rock-salt ScN, under biaxial strain of -0.75% in the (110) plane
functional: HSE
calculated band gap: 0.84 eV
experiment: unstrained ScN (Fm-3m): band gap 0.9 eV